We ran DFT-r2SCAN on Ti4InC2 (Cmcm) and found that its calculated band gap Eg is 0.00 eV. When the ordered AgIn0.5Ga0.5TeSe(20-1) surface (C2, monoclinic) is calculated with r2SCAN+rVV10, the surface energy σ is 0.42 J/m². When CsTlMnCl4 (P4/nmm) is calculated with r2SCAN+U, the shear elastic modulus is 7 GPa and the Young's modulus is 19 GPa. We ran DD-r2SCANH with spin-orbit coupling on TaBiO4 (I4_1/amd, tetragonal) and found that its offset of the lowest direct gap above the band gap computed with DD-r²SCANH is 0.44 eV. We ran DFT-r2SCAN on Al2BiLaO6 (Imm2, orthorhombic) and found that its hydrostatic piezoelectric charge coefficient is 13.3 pC/N, its minimum principal converse piezoelectric coefficient d with the field along the polar axis is -1.5 pC/N, its maximum shear piezoelectric coefficient is 38.1 pC/N and its k²_max (thickness-shear mode) is 9.3 %. We ran DFT-r2SCAN on Pd2Zr4N (Fd-3m, cubic) and found that its V/N is 17.4 A^3/atom. When the (100) surface of Ba4Si23 (Pm-3n) is calculated with DFT-r2SCAN, the surface energy σ is 0.51 J/m². We ran r2SCAN+rVV10 on TiCu2Ag2S4 (I-42m, tetragonal) and found that its mass density is 4.91 g/cm³, its decomposition energy (negative if stable) is 0 meV per atom and its atomisation energy per atom is 4.19 eV atom⁻¹. When the MoTa3(114) surface (Immm, orthorhombic) is calculated with DFT-r2SCAN, the E_vac − EF is 4.10 eV. When α-Bi2Pd is calculated with r2SCAN+rVV10, the formation energy is -0.21 eV atom⁻¹. When Zr2HfSb4 (I-42d, tetragonal) is calculated with r2SCAN+rVV10, the V/N is 23.6 A^3/atom. We ran DFT-r2SCAN on Sn2ZnTb (P4/nmm, tetragonal) and found that its V/N is 23.2 A^3/atom. We ran Boltzmann equation in r2SCAN on SnTiO4 (P-42_1m, tetragonal) (temperature: 300, grain: 20) and found that its average lattice thermal conductivity at 300 K from the Boltzmann transport equation with r2SCAN is 7.72 W/(m·K), its worst-direction phonon thermal conductivity kph at 300 K (Boltzmann transport, r2SCAN) is 7.38 W/(m·K), its κL anisotropy (max/min) at 300 K from the r²SCAN phonon BTE is 1.07, its mean ratio of phonon line width to phonon frequency at 300 K (DFT-BTE, r2SCAN) is 3.45 %, its ratio of coherence conductivity κc to total lattice thermal conductivity κL at 300 K (BTE with the r2SCAN functional) is 8.98 % and its r2SCAN orientationally averaged lattice thermal conductivity κ_lat for 20 nm grains at 300 K is 3.97 W/(m·K). When AgCu2PS4 (Pmn21) is calculated with DFT-r2SCAN, the mass density is 4.43 g/cm³, the decomposition energy (negative if stable) is -2 meV per atom and the atomisation energy per atom is 3.57 eV atom⁻¹. When Sm2(CN2)3 (C2/m) is calculated with optB86b-vdW, the formation energy is -0.86 eV atom⁻¹. When GaAlSb2 (P-4m2) is calculated with HSEsol, the V/N is 28.4 A^3/atom. We ran rev-vdW-DF2 on NbSe5 (Cmcm, orthorhombic) and found that its net spin moment is 0.00 μB/atom. We ran DFT-r2SCAN on the TbLa3O6(21-31) surface (R-3, rhombohedral) and found that its surface energy σ is 1.04 J/m². We ran r2SCAN, from the Fermi surface on NbSi (Cmcm, orthorhombic) and found that its average Drude plasma frequency is 5.49 eV. When ZnScGaO4 (R3m) is calculated with DFT-r2SCAN, the net spin moment is 0.00 μB/atom. When GaLuO3 (P6_3cm, hexagonal) (temperature: 300, mass of: Lu, mass: 27.0) is calculated with Boltzmann equation in r2SCAN, with Lu's mass set to 27, the directionally averaged κL at 300 K from the r2SCAN phonon BTE with one element's mass altered is 15.61 W/(m·K), the lattice thermal conductivity along the most conductive direction at 300 K (BTE, r2SCAN, atomic mass of one element changed) is 16.31 W/(m·K), the κ_lat along the lowest-conductivity axis (T = 300 K, BTE, r²SCAN, mass of one atomic species changed) is 15.26 W/(m·K), the ratio of maximum to minimum directional lattice thermal conductivity at 300 K from the Boltzmann transport equation with r2SCAN and an altered atomic mass for one element is 1.07, the κ_lat (avg., isotopically pure, 300 K, r2SCAN-BTE, mass of one element modified) is 15.94 W/(m·K) and the mean phonon Γ/ω at 300 K (r2SCAN BTE, atomic mass of one species altered) is 1.57 %. When AlInSeS2 (Cmc2_1, orthorhombic) is calculated with DFT-HSE06, the calculated direct band gap is 2.67 eV and the calculated energy gap including spin-orbit interaction is 2.54 eV. We ran r2SCAN+rVV10 on the (122) surface of Cd4TeSe3 (Pmm2) and found that its surface energy σ is 0.44 J/m². We ran DFT-r2SCAN on K2SbO6P (Pnma, orthorhombic) and found that its net spin moment is 0.00 μB/atom.